DFT results

P63/mmc Re(0001) on R-3 CaSnO3(0001)
functional: r2SCAN+rVV10
smallest cross-interface atomic separation: 2.47 Å
interface dipole barrier: 4.71 eV

cubic TiN(100)/thortveitite-type Lu2Si2O7(010) interface
functional: r2SCAN+rVV10
smallest cross-interface atomic separation: 2.24 Å
interface dipole barrier: 0.545 eV

hexagonal Al5C3N(0001)/cubic C(111) interface
functional: r2SCAN+rVV10
smallest cross-interface atomic separation: 1.88 Å

cubic Ir(111)/trigonal BaMg2Sb2(0001) interface
functional: r2SCAN+rVV10
smallest cross-interface atomic separation: 2.66 Å
interface dipole barrier: 2.32 eV

hexagonal Ta3AlC2(0001)/cubic PbS(111) interface
functional: r2SCAN+rVV10
smallest cross-interface atomic separation: 2.47 Å
interface dipole barrier: 1.64 eV

tetragonal Nb3Si2(100)/tetragonal BaWO4(112) interface
functional: r2SCAN+rVV10
smallest cross-interface atomic separation: 1.95 Å
interface dipole barrier: 0.118 eV

MoSi2-type TaNi2(110)/cubic MgSe(100) interface
functional: r2SCAN+rVV10
smallest cross-interface atomic separation: 2.57 Å
interface dipole barrier: 1.60 eV

trigonal PtSe2(0001)/tetragonal SnO2(100) interface
functional: r2SCAN+rVV10
smallest cross-interface atomic separation: 2.91 Å
interface dipole barrier: -1.22 eV

cubic Ir(110)/rhombohedral YOF(0001) interface, fit 2
functional: r2SCAN+rVV10
smallest cross-interface atomic separation: 2.30 Å
interface dipole barrier: 1.07 eV

γ′-Cu3Al(100)/tetragonal HgCdTe2(100) [zincblende (110)] interface
functional: r2SCAN+rVV10
smallest cross-interface atomic separation: 2.55 Å
interface dipole barrier: 0.601 eV

P63/mmc Cd(0001) on Fm-3m MgO(100)
functional: r2SCAN+rVV10
smallest cross-interface atomic separation: 2.75 Å
interface dipole barrier: 0.749 eV

tetragonal YSi2(001)/orthorhombic Sr2Sn(001) interface
functional: r2SCAN+rVV10
smallest cross-interface atomic separation: 2.63 Å
interface dipole barrier: 1.88 eV

α-Ta(110)/tetragonal BiOBr(001) interface
functional: r2SCAN+rVV10
smallest cross-interface atomic separation: 2.74 Å
interface dipole barrier: 0.423 eV

cubic TiW(100) [bcc (100)]/tetragonal BAsO4(100) interface
functional: r2SCAN+rVV10
smallest cross-interface atomic separation: 1.92 Å
interface dipole barrier: -2.56 eV

cubic Laves phase ScNi2(111)/tetragonal AgAlSe2(110) interface
functional: r2SCAN+rVV10
smallest cross-interface atomic separation: 2.24 Å
interface dipole barrier: -0.623 eV

rhombohedral Ba3Nb2O8(0001)/cubic Si(111) interface
functional: r2SCAN+rVV10
smallest cross-interface atomic separation: 3.47 Å

cubic CoSi2(111)/cubic BAs(110) interface
functional: r2SCAN+rVV10
smallest cross-interface atomic separation: 2.02 Å
interface dipole barrier: 0.180 eV

cubic ZrMo2(110)/cubic GeTe(110) interface
functional: r2SCAN+rVV10
smallest cross-interface atomic separation: 2.41 Å
interface dipole barrier: -0.798 eV

cubic ZrMo2(110)/cubic InP(110) interface
functional: r2SCAN+rVV10
smallest cross-interface atomic separation: 2.29 Å
interface dipole barrier: -0.980 eV

hexagonal MnSb(10-10)/pyrochlore Bi2Ir2O7(110) interface
functional: r2SCAN+rVV10
smallest cross-interface atomic separation: 1.89 Å
contact potential Vc: 0.128 eV

CsCl-type LiTl(111)/hexagonal Al5C3N(0001) interface
functional: r2SCAN+rVV10
smallest cross-interface atomic separation: 2.16 Å
interface dipole barrier: 0.152 eV

cubic YZn(100)/rhombohedral LiCoO2(10-14) interface
functional: r2SCAN+rVV10
smallest cross-interface atomic separation: 2.18 Å
interface dipole barrier: -0.411 eV

Fm-3m AcH2(110) on F-43m InP(110)
functional: r2SCAN+rVV10
smallest cross-interface atomic separation: 2.99 Å
interface dipole barrier: -2.49 eV

face-centered cubic Ag(100)/orthorhombic LaOS(201) interface
functional: r2SCAN+rVV10
smallest cross-interface atomic separation: 2.25 Å
interface dipole barrier: 0.848 eV

Fd-3m ZnAl2O4(100) on F-43m InP(100), fit 2
functional: r2SCAN+rVV10
smallest cross-interface atomic separation: 2.15 Å
interface dipole barrier: 0.756 eV

Pnma PtSi(100) on I-42m Cu2CdGeTe4(001)
functional: r2SCAN+rVV10
smallest cross-interface atomic separation: 2.44 Å
interface dipole barrier: 0.474 eV

Immm Nb3B4(001) on R-3 MgPSe3(0001)
functional: r2SCAN+rVV10
smallest cross-interface atomic separation: 2.07 Å
interface dipole barrier: -0.724 eV

cubic LuMg(110)/orthorhombic V2MoO8(010) interface
functional: r2SCAN+rVV10
smallest cross-interface atomic separation: 2.03 Å
interface dipole barrier: -2.36 eV

hexagonal Ti2InN(0001)/monoclinic LaTaO4(100) interface, fit 3
functional: r2SCAN+rVV10
smallest cross-interface atomic separation: 1.97 Å
interface dipole barrier: 2.64 eV

η′-Cu6Sn5(110)/cubic SrCl2(111) interface, fit 2
functional: r2SCAN+rVV10
smallest cross-interface atomic separation: 2.30 Å
interface dipole barrier: 0.635 eV

cubic TiN(100)/tetragonal HgCdTe2(001) [zincblende (100)] interface
functional: r2SCAN+rVV10
smallest cross-interface atomic separation: 3.00 Å
interface dipole barrier: -1.38 eV

α-Al(100)/monoclinic Y2Si2O7(110) interface
functional: r2SCAN+rVV10
smallest cross-interface atomic separation: 1.89 Å
interface dipole barrier: 1.49 eV